With RPBE on rescaled r2SCAN geometries, we obtain for He_i migration in CuAl2 (space group I4/mcm, #140) (remark: not checked against measurements) a diffusion barrier along [001] without ZPE correction of 0.53 eV and an Em along [001] (incl. r2SCAN ZPE) of 0.52 eV.